1. monoclinic HfO2 (space group P2_1/c), C dopant on an O site neighboring a missing O atom, first O site 4-coordinate by Hf, mean 2.20 Å, second O site 3-coordinate by Hf, mean 2.08 Å, spin-only moments 0 μB (charge +2) and 1 μB (charge +1), charge +2 in a higher-lying local minimum: HSE (remark: one charge is never the lowest (negative U); a lower electronic state was found; one vibration describes it poorly; such values missed their lab check) Huang Rhys factor (charge +2, from the geometry of charge +1) 41, effective phonon energy (charge +2, along the +2/+1 configuration coordinate) 33 meV, Huang Rhys factor (charge +1, from the geometry of charge +2) 96, effective phonon energy (charge +1, along the +2/+1 configuration coordinate) 32 meV
2. β-Si3N4 (space group P63/m), Al on Si's site next to O on N's site, on the N site with 3 Si neighbours at a mean 1.73 Å, net spin 0 μB at charge 0 and 1 μB at charge -1: r²SCAN (remark: one charge is never the lowest (negative U); one vibration describes it poorly; such values missed their lab check) Huang Rhys factor (charge 0, from the geometry of charge -1) 48, effective phonon energy (charge 0, along the 0/-1 configuration coordinate) 66 meV, effective phonon energy (charge -1, along the 0/-1 configuration coordinate) 38 meV, emission width at 0 K (hole capture at charge -1) 0.56 eV
3. wurtzite AlN (space group P63mc), O on N's site, net spin 1 μB at charge 0 and 0 μB at charge -1: HISS (remark: one charge is never the lowest (negative U); one vibration describes it poorly; such values missed their lab check) Huang Rhys factor (charge 0, from the geometry of charge -1) 39, effective phonon energy (charge 0, along the 0/-1 configuration coordinate) 38 meV, Huang Rhys factor (charge -1, from the geometry of charge 0) 35, effective phonon energy (charge -1, along the 0/-1 configuration coordinate) 40 meV, emission width at 0 K (hole capture at charge -1) 0.57 eV
4. quartz (SiO2) (space group P3_221), Ag dopant on a Si site, spin state with total moment 1 μB for defect charge -2 and 0 μB for defect charge -3, metastable form of the defect at charge -2: HSE (remark: an unsure charge correction; one vibration describes it poorly; such values missed their lab check) Huang Rhys factor (charge -2, from the geometry of charge -3) 85, effective phonon energy (charge -2, along the -2/-3 configuration coordinate) 15 meV, Huang Rhys factor (charge -3, from the geometry of charge -2) 45, effective phonon energy (charge -3, along the -2/-3 configuration coordinate) 25 meV, emission width at 0 K (hole capture at charge -3) 0.51 eV